## Ta5Ru (Cmmm), (010) surface, 6.8 Å film
vdW-DF2 results
remark: doubtful: it includes the strain energy of another functional's geometry
surface energy: 2.3 J/m2

## (1 0 0) orthorhombic IrSbS surface (Pca21), t_film = 9.0 Å
HSE06 results
surface energy: 1.3 J/m2

## BaPdAs (P-6m2), (11-20) surface, 4.3 Å film
TM results
remark: doubtful: it includes the strain energy of another functional's geometry
surface energy: 0.9 J/m2

## (11-20) hexagonal scandium polonide surface (P63/mmc), t_film = 4.0 Å
r²SCAN results
surface energy: 0.4 J/m2